First-principles data

Formula  Symmetry  Case  Theory  Remark  Surface energy [J/m²]  lab value
TiRhCoAl(110) surface  P4mm  4.2 Å film  DFT-PBE  doubtful: it includes the strain energy of another functional's geometry  1.8  -
Cu2O(111) surface  Pn-3m  12.2 Å film  PBE+D3  doubtful: it includes the strain energy of another functional's geometry  1.1  -
beta-NaBH4(001) surface  P42/nmc  11.6 Å film  PBEsol+D3(BJ)  -  0.3  -
TaMoN2(10-10) surface  P-3m1  7.5 Å film  PET-OMAD-S (machine-learned potential)  -  2.1  -
AgCuIn4  I422  (100) surface, 10.3 Å film  DFT-PBE  -  0.5  -
Ti2C  Fd-3m  (001) surface, 4.3 Å film  PET-OMat-S (machine-learned potential)  -  1.8  -
MoNiSi(110) surface  F-43m  7.9 Å film  DFT-PBE  -  1.7  -
Hf2RuNi  P4/mmm  (110) surface, 6.8 Å film  MACE-MPA-0 (machine-learned potential)  -  1.8  -
FePdSi2(100) surface  P21  13.9 Å film  DFT-r2SCAN  doubtful: it includes the strain energy of another functional's geometry  1.2  -
Pt2Si(010) surface  Pnma  3.6 Å film  SevenNet-l3i5 (machine-learned potential)  -  1.2  -
SrCuNiAs2  I-4m2  (100) surface, 8.3 Å film  DFT-PBE  doubtful: it includes the strain energy of another functional's geometry  0.8  -
Cu2NI(100) surface  C2  7.0 Å film  DFT-PBEsol  -  0.4  -
stishovite (SiO2)  -  (100) face, 4.2 Å film  PET-OMat-S (machine-learned potential)  -  0.9  SiO2 (phase not stated): mean surface energy 0.307 J/m² (silica)
monoclinic CoGe  C2/m  (100) surface, 11.4 Å film  DFT-PBEsol  -  2.0  -
kagome FeGe(10-10) surface  -  14.3 Å film  DFT-PBE  -  1.4  -
CrVO4(110) surface  I41md  4.6 Å film  DFT-PBE  -  0.5  -
FeSi-type OsSi  P213  (001) surface, 4.7 Å film  DFT-PBEsol  -  2.7  -
CuNi3Sn2(001) surface  Immm  12.8 Å film  DFT-PBE  -  0.8  -
AlSb(110) surface  F-43m  6.6 Å film  rVV10  -  0.7  -
CaEu  P-6m2  (11-20) surface, 9.7 Å film  DFT-PBE  -  0.5  -
Pb3Sn2S5  C2/m  (010) surface, 5.8 Å film  DFT-r2SCAN  -  0.1  -
Nb2AsP  Imm2  (100) surface, 10.0 Å film  optB88-vdW  doubtful: it includes the strain energy of another functional's geometry  2.5  -
BaPd2SbBi(010) surface  Pmm2  12.2 Å film  SevenNet-0 (machine-learned potential)  -  0.4  -
YAuGe(11-20) surface  P63mc  6.7 Å film  PET-OMAD-S (machine-learned potential)  -  1.3  -
MgTaNbO6(100) surface  P-421m  9.5 Å film  DFT-r2SCAN  -  1.1  -
NbRu2Al(110) surface  Fm-3m  4.4 Å film  DFT-r2SCAN  doubtful: it includes the strain energy of another functional's geometry  2.6  -
Ta2B(001) surface  Pbcn  5.6 Å film  DFT-PBEsol  -  3.0  -
B27 TiSi(001) surface  -  10.0 Å film  DFT-r2SCAN  -  2.6  -
ScAlO3(11-20) surface  R3c  5.1 Å film  rigid-ion Morse (force field)  -  2.0  -
Ta2AsP  P-6m2  (11-20) surface, 10.1 Å film  DFT-PBE  -  2.2  -
Ag3Sn(100) surface  Pmmn  7.1 Å film  DFT-PBE  doubtful: it includes the strain energy of another functional's geometry  0.4  -
Mg3SSe2(10-10) surface  P-3m1  6.6 Å film  DFT-PBEsol  -  1.0  -